Calculated properties

When Mg1 S2 Se1 Zn2 [No. 119] (+0.75% shear deformation between [110] and [001]) is calculated with LDA, the strain energy per atom is 0.119 meV/atom and the tangential stress is 0.243 GPa.
We ran r²SCAN on Cd1 Mg1 O3 Zn1 [No. 156] (-1% biaxial strain parallel to (0001)) and found that its strain energy per atom is 1.710 meV/atom and its half-trace of the in-plane stress tensor (compression negative) is -1.984 GPa.
When Hg4SSeTe2 [I-42m] (+1.2% uniaxial strain along [110]) is calculated with optB88-vdW, the strain energy per atom is 0.492 meV/atom and the uniaxial stress σ (positive in tension) is 0.391 GPa.
We ran PET-OMAD-S (machine-learned potential) on Cd2 S2 Se3 Zn3 [No. 160] (+1% biaxial strain parallel to (11-20)) and found that its strain energy per atom is 1.561 meV/atom and its half-trace of the in-plane stress tensor (compression negative) is 1.061 GPa.
We ran PBEsol on As4 Ga3 In2 Sb1 [No. 160] (+1% biaxial strain parallel to (0001)) and found that its strain energy per atom is 1.885 meV/atom and its half-trace of the in-plane stress tensor (compression negative) is 1.144 GPa.
We ran PET-MAD-S 1.6 (machine-learned potential) on Ra2YMoO6 [Fm-3m] (-0.75% biaxial strain in the (001) plane) and found that its strain energy per atom is 1.522 meV/atom and its half-trace of the in-plane stress tensor (compression negative) is -2.049 GPa.
We ran PET-OMat-S (machine-learned potential) on wurtzite SiGe [P63mc] (+3.6% shear strain between [11-20] and [0001]) and found that its strain energy per atom is 3.946 meV/atom and its tangential stress is 1.606 GPa.
When Ba2 O6 Pb1 Zr1 [No. 225] (+1% strain along the [111] axis, no transverse cell relaxation) is calculated with vdW-DF-C09, the strain energy per atom is 1.099 meV/atom and the uniaxial stress σ (positive in tension) is 2.258 GPa.